First-principles data

At the r2SCAN ΔSCF level, Hf_Al in aluminum nitride (charge +1, atom: N with 3 Al at 1.89 to 1.91 Å and 1 Hf at 2.02 Å, 2.0 Å from the defect) (remark: such values missed their lab check) shows a binding-energy shift of the N 1s photoemission peak from its position in the defect-free material of 0.62 eV, an initial-state component of the nitrogen 1s XPS chemical shift, referenced to the defect-free host of 0.80 eV and a final-state contribution to the N 1s core-level shift relative to the perfect crystal of -0.18 eV. According to RPBE, substitutional Zn at the Ru site of the Σ5 (310)[001] symmetric tilt grain boundary in CsCl-type RuAl (one impurity atom per 0.84 nm²) (remark: not checked against measurements) has a Rice-Wang change in work of separation per solute atom, solute at its most stable site on either fracture surface (negative if embrittling) of -1.08 eV. According to HISS, Hg on Si's site in 4H-SiC [P63mc] (on the hexagonal site of Si, net spin 1 μB at charge -1 and 0 μB at charge -2) (remark: such values missed their lab check) has a relaxation energy in charge state -1, from the equilibrium geometry of charge state -2 of 0.33 eV, a S (q = -1, from the q = -2 geometry) of 7.2, an energy of the effective phonon mode at charge -1, 1D configuration coordinate for the -1/-2 transition of 38 meV, a relaxation energy in charge state -2, from the equilibrium geometry of charge state -1 of 0.36 eV, a S (q = -2, from the q = -1 geometry) of 7.3 and an energy of the effective phonon mode at charge -2, 1D configuration coordinate for the -1/-2 transition of 41 meV. At the rev-vdW-DF2 level, atomic chlorine adsorbed on the aluminum-terminated (110) surface of Al₃Ta (Cl coverage 1.4 atoms/nm², lowest-energy site) shows a frequency ν of the softest of the three localized Cl modes with the host held fixed of 78 cm-1, a middle of the three vibrational frequencies of Cl (host atoms fixed) of 91 cm-1 and a Cl vib. freq. (fixed host, max. of 3 modes) of 226 cm-1. According to DFT (r2SCAN), a Zn atom (bonded to 4 O; 3.32 Å from the defect) at an O vacancy (charge 0; the missing O was bonded to 1 In and 3 Zn; nearest metals In at 1.9 Å, Zn at 2.0 Å, Zn at 2.5 Å, Zn at 2.6 Å and Zn at 3.3 Å) in amorphous ternary oxide containing indium and zinc in a mole ratio of 1 to 2 (remark: such values missed their lab check; a learned potential made the glass; the structure isn't a minimum in HSE06; includes a lasting rearrangement of the glass; the sign means little, as η is near 1) has a QCC C_Q for Zn-67 of -10.6 MHz and a η (EFG) of 0.97. At the B2GP-PLYP-D3(BJ)//ωB97X-D3(BJ) level, the gas-phase reaction e + SnCl₄(PH₃) → SnCl₃(PH₃) + Cl⁺ + 2e (remark: not checked against measurements) shows a thermodynamic threshold energy at 0 K of 16.27 eV. According to ωB97X-D3(BJ), the bimolecular gas-phase exchange Zn(C₂H₅)₂ + BH₃ → ZnH(C₂H₅) + BH₂CH₂CH₃ has a r(Zn–C) of the reacting bond in the first reactant of 1.96 Å, a MBO of the reacting Zn–C bond in reactant 1 of 0.97, a q(Zn) (Hirshfeld, reactant 1) of 0.48 e, a length of the reacting B–H bond in the second reactant of 1.20 Å, a second-reactant Mayer bond order for the B–H bond that undergoes reaction of 0.98 and a Hirshfeld (stockholder) charge of boron in the second reactant of 0.18 e. According to DFT (r2SCAN), a Ga atom (bonded to 5 O at 1.90 to 2.17 Å) in reduced-density amorphous InGaZnO₄ (ρ = 4.75 g cm⁻³) (quenched sample no. 5, free of defects) (remark: such values missed their lab check; a learned potential made the glass) has a ⁷¹Ga quadrupole coupling constant (C_Q) of -15.5 MHz and a η (EFG) of 0.22. At the PBEsol + defect scattering theory level, Sᵢ in cobalt monosilicide [P2₁3, cubic] (remark: not checked against measurements; only the initial slope, as a whole at.% may add far less; may not be converged with the cell's size; a host atom left its site as it relaxed) shows a dilute-limit defect resistivity per at.% of 1770 μΩ cm per at.%. According to r2SCAN+rVV10 + spin-orbit coupling, S-substitutional B in freestanding ML 1T-HfS₂ (remark: one charge is never the lowest in HSE06 (negative U); such values missed their lab check) has a (1-/2-) defect level above the top of the valence band of 1.76 eV, a (1-/2-) defect level below the bottom of the conduction band of -0.19 eV and an ε(-1/-2) vs. vacuum of -4.88 eV. According to RPBE-D3//r2SCAN+rVV10, Mo(C₆H₆)₂/hydroxylated m-ZrO₂(-111), bridging OH density 4.5 nm⁻² (molecular adsorption, coverage 0.75 nm⁻²) (remark: not checked against measurements) has an Ead (negative values indicate attraction to the surface) of -0.94 eV. According to RPBE//rev-vdW-DF2, the reaction Al(CH3CH(CH2)CH3)3Cl* + TiCl3* → Al(CH3CH(CH2)CH3)2Cl* + Ti(CH3CH(CH2)CH3)Cl3* on Al-terminated γ-TiAl(110) (remark: this method puts whole depositions too far uphill; may include the slab's own magnetism) has an energy change of the surface reaction, each species adsorbed on its own of -0.24 eV. According to LAK on r2SCAN geometries, InAs (F-43m) with Sc on 6.25% of the In sites (1.1×10²¹ cm⁻³) (periodic array of neutral dopants, at the undoped r2SCAN+rVV10 lattice, no spin-orbit coupling) (remark: not checked against measurements) has a computed undoped band-gap energy Eg0 of 0.589 eV and a computed occupied–unoccupied gap of the doped cell on the sampled k-grid of 0.922 eV. At the DFT (r2SCAN) level, Sb-doped InGaZnO₄ (R3m, 6.25% of Zn sites, 7.7×10²⁰ cm⁻³) (crystal with separate Ga and Zn layers, neutral dopants in a periodic supercell, undoped r2SCAN lattice parameters, Cs site symmetry, without SOC) (remark: not checked against measurements) shows a Fermi energy measured from the bottom of the conduction band in the dopant-free host with as many added electrons and a uniform neutralizing background of 1.003 eV. According to r2SCAN + Boltzmann transport with electron-phonon scattering, niobium subcarbide [P-3m1, trigonal] (remark: this method missed its lab check; the lattice has imaginary phonons at 295 K in one or more functionals) has an electrical resistivity due to phonon scattering at 295 K, current along a of 24.0 micro-ohm cm, an electron-phonon resistivity at 295 K along [001] of 19.9 micro-ohm cm, a 295 K lattice-scattering resistivity ρph (harmonic mean over the three principal axes) of 22.4 micro-ohm cm and an EMFP at 295 K (ρλ product / phonon-limited resistivity) of 11.2 nm. According to rev-vdW-DF2//r2SCAN+rVV10, MoCl5 adsorbed on bare α-Al2O3(0001) (coverage 0.73 per nm², reacted: split into MoCl4 (on Al and O) and Cl (on Al), 1 Mo-Cl bond opened) (remark: not checked against measurements; other products may be lower) has a reactive adsorption energy relative to the gas-phase molecule (negative = exothermic) of -2.86 eV.